{"formula": "ordered In0.5Ga0.5Se", "sg": "#160", "case": "antimony on the selenium site (Sb(Se)) (next to 3 In), 1 out of 14", "xc": "RPBE+D3", "remark": "doubtful: it includes the strain energy of another functional's geometry", "substitution energy [eV]": 1.8}
{"formula": "InP", "sg": "I-4m2", "case": "Sn substituting for In, under +2% of biaxial strain in the (001) plane, 1 in 16", "xc": "PBE+D3", "remark": "doubtful: it includes the strain energy of another functional's geometry", "substitution energy [eV]": 0.8}
{"formula": "Ga2AlAsSb2", "sg": "P21", "case": "Ge substituting for Ga (next to 4 Sb), 1 in 8", "xc": "PET-MAD-S 1.6 (machine-learned potential)", "substitution energy [eV]": 0.8}
{"formula": "4H-SiC", "sg": "P63mc", "case": "B substituting for C (site 1 of 2), 1 in 16", "xc": "SevenNet-0 (machine-learned potential)", "substitution energy [eV]": 1.6}
{"formula": "WCrS2Se2", "sg": "#156", "case": "arsenic on the sulfur site (As(S)) (next to 3 Cr), 1 out of 8", "xc": "DFT-LDA", "remark": "doubtful: it includes the strain energy of another functional's geometry", "substitution energy [eV]": 1.6}
{"formula": "lithium selenogallate", "sg": "#115", "case": "cadmium on the lithium site (Cd(Li)), 1 out of 8", "xc": "r2SCAN+D4", "remark": "doubtful: it includes the strain energy of another functional's geometry", "substitution energy [eV]": 2.4}
{"formula": "Ca4Te3Se", "sg": "Pm-3m", "case": "Sb substituting for Se, 1 in 4", "xc": "DFT-LDA", "remark": "doubtful: it includes the strain energy of another functional's geometry", "substitution energy [eV]": 2.9}
{"formula": "ilmenite-type LN", "sg": "#148", "case": "lead on the lithium site (Pb(Li)), 1 out of 8", "xc": "MS2", "remark": "doubtful: it includes the strain energy of another functional's geometry", "substitution energy [eV]": 3.8}
{"formula": "ordered Hf0.25Ti0.75Si", "sg": "#6", "case": "scandium on the hafnium site (Sc(Hf)), 1 out of 4", "xc": "PET-OMat-S (machine-learned potential)", "substitution energy [eV]": 0.1}
{"formula": "CsCd4As3", "sg": "#123", "case": "strontium on the cesium site (Sr(Cs)), 1 out of 4", "xc": "DFT-LDA", "substitution energy [eV]": -0.1}
{"formula": "CaPbS2", "sg": "R-3m", "case": "Bi substituting for S, 1 in 14", "xc": "PET-MAD-S 1.6 (machine-learned potential)", "substitution energy [eV]": 3.4}
{"formula": "ordered W0.5Mo0.5O3", "sg": "#99", "case": "nitrogen on the oxygen site (N(O)) (next to 1 Mo), 1 out of 24", "xc": "DFT (PBE)", "remark": "doubtful: it includes the strain energy of another functional's geometry", "substitution energy [eV]": 4.3}
{"formula": "IrPtO4", "sg": "#65", "case": "nitrogen on the oxygen site (N(O)) (next to 1 Ir and 2 Pt), 1 out of 16", "xc": "SevenNet-l3i5 (machine-learned potential)", "substitution energy [eV]": 2.5}
{"formula": "lithium zinc antimonide", "sg": "#36", "case": "indium on the zinc site (In(Zn)), 1 out of 8", "xc": "PET-OMAD-S (machine-learned potential)", "substitution energy [eV]": 0.5}
{"formula": "ZrTiS2Se2", "sg": "Pm", "case": "Cl substituting for S (next to 1 Ti and 2 Zr), 1 in 8", "xc": "DFT-LDA", "remark": "doubtful: it includes the strain energy of another functional's geometry", "substitution energy [eV]": -0.7}
{"formula": "ScAlSe3", "sg": "P3m1", "case": "Pb substituting for Al, 1 in 7", "xc": "DFT-LDA", "remark": "doubtful: it includes the strain energy of another functional's geometry", "substitution energy [eV]": 2.2}
{"formula": "PdTa2S3Se3", "case": "phosphorus on the selenium site (P(Se)) (site 1 of 3) in a sheet, 1 out of 9", "xc": "DFT (PBE)", "substitution energy [eV]": 1.2}
{"formula": "CuPt-ordered InAs0.5Sb0.5", "sg": "#160", "case": "tellurium on the antimony site (Te(Sb)), 1 out of 7", "xc": "DFT (PBEsol)", "substitution energy [eV]": -0.1}
{"formula": "MnP-type PtGe", "sg": "Pnma", "case": "Sn substituting for Ge, 1 in 16", "xc": "SevenNet-l3i5 (machine-learned potential)", "substitution energy [eV]": 0.1}
{"formula": "W2Mo2SSe7", "sg": "#156", "case": "vanadium on the tungsten site (site 2 of 2), 1 out of 6", "xc": "PBE+D3(BJ)", "substitution energy [eV]": -0.3}
{"formula": "HfCoSi", "sg": "#216", "case": "tantalum on the hafnium site (Ta(Hf)), 1 out of 8", "xc": "PET-OMat-S (machine-learned potential)", "substitution energy [eV]": -0.2}
{"formula": "NaSnN", "sg": "#186", "case": "indium on the tin site (In(Sn)), 1 out of 8", "xc": "PET-OMat-S (machine-learned potential)", "substitution energy [eV]": 0.6}
{"formula": "ordered Sn0.5Si0.5C", "sg": "#160", "case": "indium on the silicon site (In(Si)), 1 out of 7", "xc": "vdW-DF-C09", "remark": "doubtful: it includes the strain energy of another functional's geometry", "substitution energy [eV]": 2.4}
{"formula": "PtTe", "sg": "#166", "case": "antimony on the tellurium site (Sb(Te)), +1% biaxial strain in the (0001) plane, 1/14 doping", "xc": "PET-OMat-S (machine-learned potential)", "substitution energy [eV]": 0.2}
{"formula": "KFe2As2", "sg": "#139", "case": "platinum on the iron site (Pt(Fe)), 1 out of 10", "xc": "DFT (PBEsol)", "substitution energy [eV]": -0.7}
{"formula": "TiTaSi2", "sg": "#71", "case": "arsenic on the silicon site (As(Si)), ε_biaxial = +1%, strain plane (010) in the ordered-cell basis, doping level 1/16", "xc": "DFT (PBEsol)", "remark": "doubtful: it includes the strain energy of another functional's geometry", "substitution energy [eV]": 0.2}
{"formula": "GaAlNAs", "sg": "#160", "case": "indium on the aluminum site (In(Al)), 1 out of 7", "xc": "WC", "remark": "doubtful: it includes the strain energy of another functional's geometry", "substitution energy [eV]": 0.7}
{"formula": "ordered K0.2Na0.8Cl", "sg": "#12", "case": "cadmium on the sodium site (Cd(Na)) (site 1 of 2), 1 out of 12", "xc": "PBE+D3", "remark": "doubtful: it includes the strain energy of another functional's geometry", "substitution energy [eV]": 3.2}
{"formula": "PtMg2", "sg": "#225", "case": "zinc on the magnesium site (Zn(Mg)), 1 out of 16", "xc": "DFT (PBE)", "substitution energy [eV]": 0.3}
{"formula": "ordered W0.5Mo0.5Te2", "sg": "#187", "case": "iron on the molybdenum site (Fe(Mo)), 1 out of 4", "xc": "vdW-DF-C09", "remark": "doubtful: it includes the strain energy of another functional's geometry", "substitution energy [eV]": 1.6}
{"formula": "W3Se5S", "case": "Br substituting for Se (site 2 of 3) in a sheet, 1 in 20", "xc": "PET-OMat-S (machine-learned potential)", "substitution energy [eV]": 0.9}
{"formula": "Ge2InSbTe5", "sg": "#156", "case": "arsenic on the tellurium site (As(Te)) (site 3 of 5), 1 out of 20", "xc": "rVV10", "substitution energy [eV]": 0.5}